| compound | symmetry | system | functional | calculated minimum direct band gap [eV] |
|---|---|---|---|---|
| ordered Cd0.5Zn0.5Te | Pmn21 | +1% biaxial strain in the (001) plane | HSE06@PBE | 1.592 |
| ordered In0.6Ga0.4N | C2/m | - | DFT (PBEsol) | 0.921 |
| TiSiO4 | Cmmm | - | PBE0 | 3.409 |
| Pb3ZrTi2O9 | Pm | -1.5% uniaxial strain along [010] | HSE06 hybrid DFT | 3.534 |
| Sc2AlN3 | P-3m1 | - | GW (G0W0@PBE) | 2.943 |
| CuAlTi2O6 | R3 | +2.4% biaxial strain in the (0001) plane | GW (G0W0@PBE) | 1.862 |
| ZrS2 | Pca21 | -1.5% uniaxial strain along [100] | HSE06@PBE | 2.141 |
| Na5InS4 | P21/m | +0.75% biaxial strain in the (010) plane | DFT (PBEsol) | 1.989 |